Simulation summary

Crystal & Space group & Functional & Remark & Density of states within about 0.4 eV of the Fermi level [states/eV per atom] \\
\hline
hexagonal Sn2AuNi3 & P6_3/mmc, hexagonal & mBEEF & doubtful & 0.509 \\